Calculated properties

formula	space group	method	result	experiment
F₆Hg₃Se₂V	C2/m	r²SCAN+U+rVV10 shifted to the HSE06 gap	refractive index extrapolated to infinite wavelength 2.07; ε_∞ 4.28; refractive index at 589 nm 2.13; Δn (long-wavelength limit) 0.051; optical birefringence at 589 nm 0.054; constringence 27	-
Cu₂LaO₄	I4₁/a	r²SCAN shifted to the HSE06 gap	refractive index extrapolated to infinite wavelength 2.60; ε_∞ 6.77; refractive index at 589 nm 2.91; Δn (long-wavelength limit) 0.611; optical birefringence at 589 nm 1.631; photon energy at which the direct absorption coefficient reaches 1 μm⁻¹ 1.77 eV	-
AcCeLi₂Se₄	P2/m	r²SCAN+rVV10 shifted to the HSE06 gap	refractive index extrapolated to infinite wavelength 2.27; ε_∞ 5.16; refractive index at 589 nm 2.36; Δn (long-wavelength limit) 0.075; optical birefringence at 589 nm 0.086; photon energy at which the direct absorption coefficient reaches 1 μm⁻¹ 2.74 eV	-
LiScAs2O7	C2	r²SCAN shifted to the HSE06 gap	refractive index extrapolated to infinite wavelength 1.75; ε_∞ 3.07; refractive index at 589 nm 1.78; Δn (long-wavelength limit) 0.038; optical birefringence at 589 nm 0.039; constringence 49	-
CaNpO₈Se₂	P1̄	r²SCAN shifted to the HSE06 gap	refractive index extrapolated to infinite wavelength 1.87; ε_∞ 3.50; refractive index at 589 nm 1.92; Δn (long-wavelength limit) 0.076; optical birefringence at 589 nm 0.092; constringence 26	-
C₃H₁₀NBr	P2₁/m	r²SCAN+rVV10 shifted to the HSE06 gap	refractive index extrapolated to infinite wavelength 1.64; ε_∞ 2.70; refractive index at 589 nm 1.66; Δn (long-wavelength limit) 0.038; optical birefringence at 589 nm 0.041; constringence 46	-
Cu₃NaSe₄Ti	P4̄3m	r²SCAN shifted to the HSE06 gap	refractive index extrapolated to infinite wavelength 2.51; ε_∞ 6.30; refractive index at 589 nm 2.77; photon energy at which the direct absorption coefficient reaches 1 μm⁻¹ 2.86 eV; computed blueshift of the absorption onset from the bandgap 0.48 eV; photon energy at which the direct absorption coefficient reaches 10 μm⁻¹ 2.95 eV	-
CoLa₄O₈	C2/c	r²SCAN+U shifted to the HSE06 gap	refractive index extrapolated to infinite wavelength 2.24; ε_∞ 5.01; refractive index at 589 nm 2.35; Δn (long-wavelength limit) 0.066; optical birefringence at 589 nm 0.084; photon energy at which the direct absorption coefficient reaches 1 μm⁻¹ 2.91 eV	-
As₂Co	Pbca	r²SCAN shifted to the HSE06 gap	refractive index extrapolated to infinite wavelength 4.81; ε_∞ 23.1; refractive index at 589 nm 5.40; Δn (long-wavelength limit) 0.130; optical birefringence at 589 nm 0.516; photon energy at which the direct absorption coefficient reaches 1 μm⁻¹ 1.25 eV	-
AuErO₃	P2₁/m	r²SCAN shifted to the HSE06 gap	refractive index extrapolated to infinite wavelength 2.33; ε_∞ 5.43; refractive index at 589 nm 2.43; Δn (long-wavelength limit) 0.346; optical birefringence at 589 nm 0.391; photon energy at which the direct absorption coefficient reaches 1 μm⁻¹ 3.03 eV	-
cubic Ca₃Cl₃P	-	r²SCAN+rVV10 shifted to the HSE06 gap	refractive index extrapolated to infinite wavelength 2.02; ε_∞ 4.09; refractive index at 589 nm 2.15; constringence 7.6; photon energy at which the direct absorption coefficient reaches 1 μm⁻¹ 2.75 eV; computed blueshift of the absorption onset from the bandgap 0.00 eV	-
CKN	Cc	r²SCAN shifted to the HSE06 gap	refractive index extrapolated to infinite wavelength 1.47; ε_∞ 2.15; refractive index at 589 nm 1.48; Δn (long-wavelength limit) 0.086; optical birefringence at 589 nm 0.090; constringence 55	CKN (cubic, Fm-3m): refractive index = 1.41 (at 589 nm)
LiBiMo2O8	I-4	r²SCAN shifted to the HSE06 gap	refractive index extrapolated to infinite wavelength 2.28; ε_∞ 5.22; refractive index at 589 nm 2.38; Δn (long-wavelength limit) 0.097; optical birefringence at 589 nm 0.119; constringence 18	-
CaCl₅CsTl₂	Immm	r²SCAN shifted to the HSE06 gap+SOC	refractive index extrapolated to infinite wavelength 1.81; ε_∞ 3.29; refractive index at 589 nm 1.86; Δn (long-wavelength limit) 0.054; optical birefringence at 589 nm 0.061; constringence 25	-
Fr2PdH6	Fm-3m	r²SCAN shifted to the HSE06 gap	refractive index extrapolated to infinite wavelength 1.77; ε_∞ 3.14; refractive index at 589 nm 1.82; constringence 21; photon energy at which the direct absorption coefficient reaches 1 μm⁻¹ 4.40 eV; computed blueshift of the absorption onset from the bandgap 0.01 eV	-
C₁₈H₂₂CuN₄O₈	P1̄	r²SCAN+rVV10 shifted to the HSE06 gap	refractive index extrapolated to infinite wavelength 1.73; ε_∞ 2.99; refractive index at 589 nm 1.76; Δn (long-wavelength limit) 0.344; optical birefringence at 589 nm 0.378; constringence 28	-